HSE06 hybrid DFT predicts that the Ga_Al defect in cubic InAl3P4 in P-43m (alloy with an ordered atomic arrangement) has an only stable charge of 0.00 e. HSE06 hybrid DFT gives Cd on Pb's site in tetragonal PbTiO3 in P4mm an only stable charge of 0.00 e. DD-RSH-CAM gives the Y_Bi defect in rhombohedral Bi2Te3 in R-3m (remark: this method missed its lab check) an only stable charge of 0.00 e. HSE06 hybrid DFT gives Gd on Al's site in luzonite Ga3AlAs4 in P-43m (an ordered alloy) an only stable charge of 0.00 e. r²SCAN with HSE06 band edges predicts that the Er_Al defect in cubic Ga7AlAs8 in F-43m (alloy with an ordered atomic arrangement) has an only stable charge of 0.00 e. r²SCAN+rVV10 with HSE06 band edges predicts that the In_Bi defect in monoclinic BiSbTe3 in P2/m (alloy with an ordered atomic arrangement) (remark: a further charge may be stable; this method missed its lab check) has an only stable charge of 0.00 e. r²SCAN+rVV10 with HSE06 band edges predicts that the Pt_i defect in InSb-I (remark: a lower state may be missing; a further charge may be stable; this method missed its lab check) has an only stable charge of 0.00 e. r²SCAN+rVV10 with HSE06 band edges predicts that the O_Te defect in rhombohedral Bi3SbTe6 in R-3m (ordered alloy, 6c site with 3 Bi nearest neighbors at an average distance of 3.07 Å) (remark: a lower state may be missing; this method missed its lab check) has an only stable charge of 0.00 e. HSE06 hybrid DFT predicts that the Sc_Al defect in cubic Ga3AlP4 in P-43m (alloy with an ordered atomic arrangement) has an only stable charge of 0.00 e.